DFT results

Y3SbP2 (Immm) was studied in PBEsol, where its crystallographic density Dx equals 5.165 g/cm^3, its average nearest-neighbor distance ⟨dNN⟩ equals 2.813 Å, its cell length a equals 4.042 Å, its unit cell dimension b equals 5.816 Å, its c-axis length equals 12.32 Å and its average bond length from Sb to its 6 closest atoms equals 2.981 Å. Within r2SCAN, SnGe3 (Cc) is found to have a crystallographic density Dx of 5.921 g/cm^3, an average nearest-neighbor distance ⟨dNN⟩ of 2.512 Å, a cell length a of 10.05 Å, a unit cell dimension b of 7.240 Å, a c-axis length of 7.197 Å and a β (conventional cell) of 133.9 °. Cs2TeSe2 (Cmc21) was studied in PBE, where its crystallographic density Dx equals 4.420 g/cm^3, its average nearest-neighbor distance ⟨dNN⟩ equals 3.037 Å, its cell length a equals 8.220 Å, its unit cell dimension b equals 11.89 Å, its c-axis length equals 8.475 Å and its mean nearest-neighbor distance dNN(Te) equals 2.595 Å. Within PBEsol, ScInGaAlO6 (R3) is found to have a crystallographic density Dx of 5.520 g/cm^3, an average nearest-neighbor distance ⟨dNN⟩ of 1.965 Å, a cell length a of 5.169 Å, a c-axis length of 13.75 Å, an average bond length from In to its 6 closest atoms of 2.186 Å and an average bond length from Ga to its 6 closest atoms of 2.039 Å. Within PBE, SiGeN2O (Cc) is found to have a crystallographic density Dx of 3.639 g/cm^3, an average nearest-neighbor distance ⟨dNN⟩ of 1.707 Å, a cell length a of 5.672 Å, a unit cell dimension b of 9.143 Å, a c-axis length of 5.667 Å and a β (conventional cell) of 116.0 °. ZnMgSi2O6 (I222) was studied in PBEsol, where its crystallographic density Dx equals 2.855 g/cm^3, its average nearest-neighbor distance ⟨dNN⟩ equals 1.688 Å, its cell length a equals 5.471 Å, its unit cell dimension b equals 9.448 Å, its c-axis length equals 10.88 Å and its average bond length from Zn to its 4 closest atoms equals 1.942 Å. Within PBEsol, W3Zr2HfN6 (P-6) is found to have a crystallographic density Dx of 11.91 g/cm^3, an average nearest-neighbor distance ⟨dNN⟩ of 2.058 Å, a cell length a of 5.240 Å, a c-axis length of 5.841 Å, an average bond length from Hf to its 6 closest atoms of 2.233 Å and an average bond length from Zr to its 6 closest atoms of 2.196 Å. Within PBE, Zn2CuY (Fm-3m) is found to have a crystallographic density Dx of 6.747 g/cm^3, an average nearest-neighbor distance ⟨dNN⟩ of 2.829 Å, a cell length a of 6.533 Å, an average bond length from Y to its 8 closest atoms of 2.829 Å and an average bond length from Cu to its 8 closest atoms of 2.829 Å. Within PBE, GaAl3O6 (Cm) is found to have a crystallographic density Dx of 4.083 g/cm^3, an average nearest-neighbor distance ⟨dNN⟩ of 1.812 Å, a cell length a of 12.10 Å, a unit cell dimension b of 2.984 Å, a c-axis length of 5.722 Å and a β (conventional cell) of 103.7 °. Zn3MgS4 (P-43m) was studied in PBE, where its crystallographic density Dx equals 3.465 g/cm^3, its average nearest-neighbor distance ⟨dNN⟩ equals 2.376 Å, its cell length a equals 5.508 Å, its average bond length from Zn to its 4 closest atoms equals 2.367 Å and its average bond length from Mg to its 4 closest atoms equals 2.439 Å. Within PBE, PbSrLi2N2 (Fmmm) is found to have a crystallographic density Dx of 5.229 g/cm^3, an average nearest-neighbor distance ⟨dNN⟩ of 2.170 Å, a cell length a of 7.766 Å, a unit cell dimension b of 7.792 Å, a c-axis length of 14.14 Å and an average bond length from Sr to its 4 closest atoms of 2.590 Å. Ni3Pt2PdCo3Fe3 (Pm) was studied in PBEsol, where its crystallographic density Dx equals 11.85 g/cm^3, its average nearest-neighbor distance ⟨dNN⟩ equals 2.476 Å, its cell length a equals 6.938 Å, its unit cell dimension b equals 2.616 Å, its c-axis length equals 8.586 Å and its β (conventional cell) equals 113.8 °. PbSnPt2Ti2 (P-4m2) was studied in PBEsol, where its crystallographic density Dx equals 11.28 g/cm^3, its average nearest-neighbor distance ⟨dNN⟩ equals 2.678 Å, its average bond length from Sn to its 4 closest atoms equals 2.658 Å and its average bond length from Pb to its 4 closest atoms equals 2.717 Å. ZrBe5 (R32) was studied in PBE, where its crystallographic density Dx equals 3.227 g/cm^3, its average nearest-neighbor distance ⟨dNN⟩ equals 2.328 Å, its cell length a equals 4.192 Å, its c-axis length equals 13.82 Å, its average bond length from Be to its 12 closest atoms equals 2.580 Å and its average bond length from Zr to its 12 closest atoms equals 2.583 Å. In the lab, ZrBe5 (P6/mmm) shows a density of 3.598 g/cm³ (X-ray density). Au2In3CuNi6 (Pmm2) was studied in PBEsol, where its crystallographic density Dx equals 10.20 g/cm^3, its average nearest-neighbor distance ⟨dNN⟩ equals 2.489 Å, its cell length a equals 4.271 Å, its unit cell dimension b equals 5.041 Å, its c-axis length equals 8.728 Å and its average bond length from In to its 6 closest atoms equals 2.604 Å. Within r2SCAN, Mg4Cd4Se3Te5 (Pm) is found to have a crystallographic density Dx of 4.654 g/cm^3, an average nearest-neighbor distance ⟨dNN⟩ of 2.686 Å, a cell length a of 7.732 Å, a unit cell dimension b of 4.489 Å, a c-axis length of 14.85 Å and a β (conventional cell) of 100.2 °. Within PBE, AgGa3Mg8Li4 (Pm-3m) is found to have a crystallographic density Dx of 3.007 g/cm^3, an average nearest-neighbor distance ⟨dNN⟩ of 2.869 Å, a cell length a of 6.677 Å, an average bond length from Ag to its 8 closest atoms of 2.846 Å and an average bond length from Ga to its 8 closest atoms of 2.907 Å. AlCoAgO3 (Imm2) was studied in PBE (remark: not the ground state), where its crystallographic density Dx equals 5.887 g/cm^3, its average nearest-neighbor distance ⟨dNN⟩ equals 1.970 Å, its cell length a equals 3.401 Å, its unit cell dimension b equals 3.733 Å, its c-axis length equals 10.74 Å and its average bond length from Al to its 5 closest atoms equals 1.863 Å. Zn2Cs2B2As3PO16 (P1) was studied in LDA, where its crystallographic density Dx equals 4.132 g/cm^3, its average nearest-neighbor distance ⟨dNN⟩ equals 1.695 Å, its cell length a equals 7.466 Å, its unit cell dimension b equals 7.891 Å, its c-axis length equals 8.005 Å and its average bond length from P to its 4 closest atoms equals 1.542 Å. Ga3InSe4 (Pm) was studied in PBE+D3(BJ), where its crystallographic density Dx equals 5.196 g/cm^3, its average nearest-neighbor distance ⟨dNN⟩ equals 2.492 Å, its cell length a equals 6.651 Å, its unit cell dimension b equals 3.836 Å, its c-axis length equals 8.328 Å and its β (conventional cell) equals 105.7 °. Within r2SCAN, GeC3 (P-4m2) is found to have a crystallographic density Dx of 5.250 g/cm^3, an average nearest-neighbor distance ⟨dNN⟩ of 1.723 Å, an average bond length from C to its 4 closest atoms of 1.743 Å and an average bond length from Ge to its 4 closest atoms of 1.900 Å. Ge3Sn2SiN8 (C2) was studied in PBEsol, where its crystallographic density Dx equals 5.839 g/cm^3, its average nearest-neighbor distance ⟨dNN⟩ equals 1.839 Å, its cell length a equals 9.884 Å, its unit cell dimension b equals 6.904 Å, its c-axis length equals 7.001 Å and its β (conventional cell) equals 134.9 °. Within PBE, Al2PSb (Pmn21) is found to have a crystallographic density Dx of 3.420 g/cm^3, an average nearest-neighbor distance ⟨dNN⟩ of 2.455 Å, a cell length a of 4.142 Å, a unit cell dimension b of 8.322 Å, a c-axis length of 5.823 Å and an average bond length from P to its 4 closest atoms of 2.423 Å. Within r2SCAN, HfIn4GeSi2O14 (Cm) is found to have a crystallographic density Dx of 5.758 g/cm^3, an average nearest-neighbor distance ⟨dNN⟩ of 1.793 Å, a cell length a of 10.79 Å, a unit cell dimension b of 8.834 Å, a c-axis length of 6.613 Å and a β (conventional cell) of 115.0 °. VNb3O8 (C222) was studied in LDA, where its crystallographic density Dx equals 5.763 g/cm^3, its average nearest-neighbor distance ⟨dNN⟩ equals 1.949 Å, its cell length a equals 5.556 Å, its unit cell dimension b equals 8.542 Å, its c-axis length equals 5.557 Å and its average bond length from Nb to its 6 closest atoms equals 2.011 Å. Within PBE+D3(BJ), Te7Se5 (P1) is found to have a crystallographic density Dx of 6.179 g/cm^3, an average nearest-neighbor distance ⟨dNN⟩ of 2.644 Å, a cell length a of 5.680 Å, a unit cell dimension b of 8.364 Å, a c-axis length of 8.376 Å and an average bond length from Te to its 2 closest atoms of 2.768 Å. Within PBEsol, Si2SnC (P31m) is found to have a crystallographic density Dx of 4.511 g/cm^3, an average nearest-neighbor distance ⟨dNN⟩ of 2.006 Å, a cell length a of 6.255 Å, a c-axis length of 6.091 Å and an average bond length from C to its 4 closest atoms of 2.018 Å. Nb2TiHfSr4O12 (I4/mmm) was studied in PBEsol, where its crystallographic density Dx equals 6.159 g/cm^3, its average nearest-neighbor distance ⟨dNN⟩ equals 2.149 Å, its cell length a equals 5.663 Å, its c-axis length equals 16.05 Å, its average bond length from Ti to its 6 closest atoms equals 1.965 Å and its average bond length from Hf to its 6 closest atoms equals 2.046 Å. Within PBE, YS (Immm) is found to have a crystallographic density Dx of 4.758 g/cm^3, an average nearest-neighbor distance ⟨dNN⟩ of 2.763 Å and an average bond length from Y to its 6 closest atoms of 2.764 Å. When YS (cubic, Fm-3m) is measured, the density is 4.92 g/cm³. Within PBEsol, InAlSc3N5 (Imm2) is found to have a crystallographic density Dx of 5.276 g/cm^3, an average nearest-neighbor distance ⟨dNN⟩ of 2.161 Å, a cell length a of 3.135 Å, a unit cell dimension b of 4.468 Å, a c-axis length of 15.58 Å and an average bond length from In to its 6 closest atoms of 2.257 Å. Within PBEsol, In2GaLi3O6 (C2/m) is found to have a crystallographic density Dx of 5.612 g/cm^3, an average nearest-neighbor distance ⟨dNN⟩ of 2.077 Å, a cell length a of 9.993 Å, a unit cell dimension b of 3.072 Å, a c-axis length of 8.847 Å and a β (conventional cell) of 114.9 °. Co4CdMgO8 (F-43m) was studied in PBE, where its crystallographic density Dx equals 5.789 g/cm^3, its average nearest-neighbor distance ⟨dNN⟩ equals 1.950 Å, its cell length a equals 8.312 Å, its average bond length from Cd to its 4 closest atoms equals 2.105 Å and its average bond length from Mg to its 4 closest atoms equals 2.017 Å.